Computed values

According to r2SCAN+rVV10, (Ca, Si)-codoped w-GaN with Ca on 16.7% and Si on 16.7% of cation sites ((0001) film, +2% epitaxial strain, one Ga$_{32}$Ca$_8$Si$_8$N$_{48}$ SQS supercell) has a mean Ca bond length of 2.283 Å.

According to r2SCAN, an In atom (bonded to 5 O; 3.10 Å from the defect) at interstitial H (charge -1; as a hydroxyl; nearest metals Zn at 2.4 Å, In at 2.7 Å, In at 3.1 Å, Ga at 3.1 Å and Ga at 3.2 Å) in amorphous In-Ga-Zn-O (In:Ga:Zn = 4:1:1) (remark: not checked against measurements; a learned potential made the glass; it may ionize in a larger cell; metals trap two of the electrons, and in HSE06 such forms are almost never as stable as charge +1; includes a lasting rearrangement of the glass; without the cell's charged background, about 0.2 eV higher per unit of positive charge; with the core hole its sign may differ) has an In 1s binding energy shift in the initial-state approximation, relative to the In mean in the pristine film of 0.30 eV and a ΔE$_B$(In 1s, initial state) with respect to the same site in the defect-free cell of 0.07 eV.

At the PBEsol ΔSCF on r2SCAN+rVV10 geometries level, a Cl atom (bonded to Al; one of 3 alike) of intact adsorbed AlCl3 on β-Si$_3$N$_4$(0001) surface with 6.0 F and 6.0 NH per nm² (adsorption density 0.67 nm⁻²) (remark: not checked against measurements) shows a chemical shift ΔE$_b$ of the chlorine 2p3/2 binding energy relative to chlorine bonded to aluminum in AlCl$_3$ vapour of -1.82 eV.

According to PBE0-D3(BJ)/SMD//B3LYP-D4, aqueous-phase Si–O bond scission by H$_3$PO$_4$ + H$_3$O⁺ in the SiO$_2$ model cluster Si(OH)F$_2$-OSiH$_3$ (3 extra explicit H2O, [preassociated etchant] = 1 M, associative mechanism) (remark: this method missed its lab check) has a ΔG(separated reactants → reactant complex) at 25 °C of 23.6 kJ/mol, a ΔG of TS1 for Si-O bond formation at 25 °C with respect to the separate reactants of 46.5 kJ/mol, a ΔG for forming the first intermediate, an adduct, from the separate reactants at 25 °C of 36.1 kJ/mol, a ΔG of TS2 vs. separated reactants (H transfer, 25 °C) of 60.9 kJ/mol, a Gibbs free energy change from the separated reactants to the second intermediate, an adduct, at 25 °C of 59.1 kJ/mol and a free energy at 25 °C of the third activated complex (cleavage of the Si-O bond) with the separated reactants taken as zero of 63.5 kJ/mol.

According to BEEF-vdW on rescaled rev-vdW-DF2 geometries, Sn in place of one Ti atom 1.1 Å below the Si/Ti-terminated Ti5Si3(0001) surface (remark: the same calculation in rev-vdW-DF2 missed its lab check on pure metals; metastable, as a structure with a displaced host atom lies over 1 eV lower) has a substitution energy E$_{sub}$ (Sn from solid α-Sn, Ti to solid Ti) of 2.27 eV and an energy of segregation from the corresponding site 3.8 Å deep to this site (negative if favorable) of -0.60 eV.

According to RPBE//r2SCAN+rVV10, the removal of one surface atom as RuO2F2(g) on Ru(0001)-(2×2)-O (0.25 ML, hcp sites) after adsorption of 15.9 F/nm² (A = 1.01 nm² per surface cell) (remark: not checked against measurements; a rebuilt layer, which a real surface needn't reach; an upper bound) has a lowest removal energy found among the sites, with any ligands supplied by the surface of 0.65 eV.

At the ωB97X-D3(BJ) level, the TS of the ligand exchange HfHF$_3$(g) + SiH$_4$(g) → HfH$_2$F$_2$(g) + SiH$_3$F(g) (singlet reaction channel) shows a breaking Hf–F bond length of 2.19 Å, a bond order (Mayer) of the Hf–F bond undergoing cleavage of 0.36, a breaking Si–H bond length of 1.70 Å, a bond order (Mayer) of the Si–H bond undergoing cleavage of 0.50, a r(Hf–H) for the bond being formed of 1.98 Å and a BO_Mayer(Hf–H) of the forming bond of 0.43.

At the HSE06 on r2SCAN geometries level, an O atom (bonded to 4 In; 3.09 Å from the defect) at an O vacancy holding two H (charge 0; as two H on metals; the missing O was bonded to 2 In and 1 Ga; nearest metals In at 1.8 Å, Ga at 2.0 Å, In at 2.9 Å, Zn at 3.1 Å and In at 3.3 Å) in amorphous In-Ga-Zn-O (In:Ga:Zn = 3:1:1) (remark: such values missed their lab check; a learned potential made the glass; includes a lasting rearrangement of the glass; the sign means little, as η is near 1) shows a ¹⁷O quadrupole coupling constant (C_Q) of 1.58 MHz.

At the r2SCAN+rVV10 level, a surface N atom (bonded to 2 H and Al, and to Zn of the adsorbate; donating an H bond to N; level with the adsorbate-free surface's top heavy atom) beside the adsorbed product of the step N-H* + ZnEt2 → N-ZnEt* + C2H6 on NH$_2$/H-terminated AlN(10-10) (one NH$_2$ on each top-layer Al, one H on each top-layer N) (adsorption density 1.08 nm⁻²) (remark: the product may have lower forms) shows a shortest N–H bond length of 1.01 Å, a N-H bond length (max) of 1.03 Å, a bonded N–Al distance of 1.86 Å, a nitrogen–zinc bond distance to the adsorbate of 2.07 Å and a H···acceptor distance of the hydrogen bond donated to N of 2.00 Å.

At the DD-PBE0 on HSE06 geometries level, Ga on Al's site next to Mg on Al's site in θ-Al2O3 (C2/m) (charge 0, spin 1/2, on the Al site with 4 O at a mean 1.77 Å and the Al site with 6 O at a mean 1.93 Å, about C1 symmetry, nucleus: Mg with 6 O at 1.96 to 2.13 Å, part of the defect, 2.13 Å from the atom with the most spin) (remark: HSE06, which gave the structure, may spread the hole too far; the isotropic part lacks core polarization) shows a ²⁵Mg isotropic hyperfine coupling constant of 1.73 MHz and an anisotropic ²⁵Mg hyperfine coupling constant b (A∥ = a + 2b) of -0.29 MHz.

According to RPBE on r2SCAN geometries, In$_{\mathrm{Al}}$ in AlRu (Pm-3m, No. 221) (remark: not checked against measurements) has a defect formation energy of dissolved In, chemical potentials fixed by bulk In and bulk Al of 2.12 eV.

According to HSE06 on r2SCAN+rVV10 geometries, Pca2₁ Hf$_{0.5}$Zr$_{0.5}$O$_2$ with 6.25% Al on cation sites and 3.12% Cl on anion sites (stress-free, one SQS (Hf$_{15}$Zr$_{15}$Al$_2$O$_{62}$Cl$_2$), homogeneous switching, polar layers become spacers and spacers become polar) (remark: not checked against measurements) has an energy barrier to polarisation reversal, ΔE$_b$ of 34.8 meV per formula unit.

According to rev-vdW-DF2, the reaction SiHI2* → SiHI* + I* on Ru/Si-terminated CsCl-type RuSi(110) precovered with 14.4 Si per nm² (0.97 nm² cell) (remark: not checked against measurements; the surface itself rearranges) has a ΔE of reaction with adsorbates at infinite separation of -0.24 eV.

At the r2SCAN level, ZnTe (F-43m, No. 216) (sheared along [11-2] on (111), cell otherwise free to relax) shows a relative volume change at 42% shear strain of -4.6 %, a relative volume change at 45.5% shear strain of -5.3 %, a relative volume change at 49% shear strain of -6.1 %, a relative volume change at 52.5% shear strain of -7.0 %, a relative volume change at 56% shear strain of -7.9 % and a relative volume change at 57.8% shear strain of -8.2 %.

At the r2SCAN on HSE06 geometries level, the (Mg$_{\mathrm{Hf}}$–Sc$_{\mathrm{Hf}}$) defect complex in HfO$_2$ (Pca2$_1$, No. 29) (charge 0, spin 1/2, about C1 symmetry, nucleus: O with 2 Hf at 2.05 to 2.07 Å and 1 Sc at 2.16 Å, 2.67 Å from the atom with the most spin) (remark: a lower, rearranged state exists; the electron may be partly the host's own) shows a nuclear quadrupole coupling constant of ¹⁷O of 0.83 MHz and a Voronoi atomic spin population ρ of 0.065 electrons.

According to r2SCAN, Zn replacing Hf near the interface of an amorphous HfO$_2$ layer on amorphous InGaZn$_4$O$_7$ (1.1 Å deep in the a-HfO$_2$ layer measured from interface 2, bonded to 6 O) (remark: one site in one model; involves a charge at which the stack's own anions bond to each other; not converged with the cell's size; the same calculation in HSE06 missed its lab check) has a thermodynamic transition level ε(0/-2) relative to the valence band maximum of amorphous InGaZn$_4$O$_7$ of 0.41 eV.

According to transition-state theory with Eckart tunneling on r2SCAN-D4//ωB97X-D3(BJ) (ωB97X-V for some structures), the gas-phase reaction MoOCl4 + Si(CH3)(OSiH3)3 → Mo(OSi(OSiH3)3)(CH3)Cl4 (second reactant: a molecular model of a methyl; surface modeled: a low-k organosilicate) (remark: not checked against measurements; a lower saddle may exist) has a log10 of the high-pressure-limit rate constant (cm³ molecule⁻¹ s⁻¹) at 100 °C of -44.3, a log10 of the high-pressure-limit rate constant (cm³ molecule⁻¹ s⁻¹) at 200 °C of -38.4, a log10 of the high-pressure-limit rate constant (cm³ molecule⁻¹ s⁻¹) at 300 °C of -34.5 and a log10 of the high-pressure-limit rate constant (cm³ molecule⁻¹ s⁻¹) at 400 °C of -31.8.

At the RPBE level, nickel at the coincidence-lattice interface between Ru(0001) and the O-terminated (0001) face of α-quartz SiO$_2$ (interfacial solute density of one atom per 0.82 nm², 13:4 surface cells in coincidence at 13.9°, SiO$_2$ side strained by -0.9% and -0.9%) (remark: not checked against measurements; an idealized interface, with no sites tried inside the SiO2) shows a segregation energy at the most stable site, relative to a substitutional site in bulk Ru (negative = favorable segregation) of 0.07 eV.

According to r2SCAN+rVV10, a Cl atom (bonded to Mo; accepting an H bond from O; Cl-Mo 2.36 Å) of intact adsorbed MoO2Cl2 on non-crystalline Ta$_2$O$_5$ carrying 4.7 OH per nm² of surface (adsorption density 0.79 nm⁻²) (remark: one small patch, and a learned potential made the glass; the surface is metastable, as it has a lower form) has a H···A distance as acceptor A in O–H···A of 2.24 Å and a height relative to the topmost heavy atom of the surface before adsorption of 0.1 Å.

At the r2SCAN level, an extra In atom in amorphous Zr2Al2O7 (charge +3, mean over cells) (remark: a learned potential made the glass) shows a Bader charge of In in the initial state of the migration of 1.98 e, a total magnetisation at the starting point of the migration path of 0.0 μ_B, a nearest-neighbor distance of In in the initial state of migration of 2.06 Å and an E$_{strain}$ of the glass (initial state of migration) of 5.05 eV.

At the rev-vdW-DF2 level, the reaction Rh(cyclo[CCH2CH2CHCHCH2CH2CH])(acac)* → Rh(acac)* + cyclo[CCH2CH2CHCHCH2CH2CH]* on Rh(100) (acac: acetylacetonate) (remark: this method puts whole depositions too far uphill) shows a ΔE of reaction with adsorbates at infinite separation of 0.29 eV.

At the BEEF-vdW on rescaled rev-vdW-DF2 geometries level, Sn substituting for one Ni atom 5.2 Å beneath the (100) surface of ferromagnetic Ni (remark: the same calculation in rev-vdW-DF2 missed its lab check on pure metals) shows a substitution energy of Sn for Ni, Sn from solid α-Sn, Ni returned to ferromagnetic solid Ni of -0.11 eV.

At the r2SCAN on HSE06 geometries level, the (Cd$_{\mathrm{Ga}}$–Mn$_{\mathrm{Ga}}$) defect complex in wurtzite GaN (P6$_3$mc, No. 186) (charge 0, spin 3/2, about Cs symmetry, nucleus: Cd with 4 N at 2.16 to 2.26 Å, part of the defect, 3.21 Å from the atom with the most spin) (remark: the isotropic part lacks core polarization) shows an isotropic hyperfine parameter a(¹¹¹Cd) of -24.6 MHz and an axial hyperfine parameter b of ¹¹¹Cd (defined by A∥ = a + 2b) of -0.11 MHz.

At the r2SCAN-D4//ωB97X-D3(BJ) level, the gas-phase ion-pair formation e⁻ + ScEt2(OH) → ScEt(OH)⁺ + C2H5⁻ + e⁻ (remark: not checked against measurements) shows a thermodynamic threshold energy at 0 K of 8.60 eV.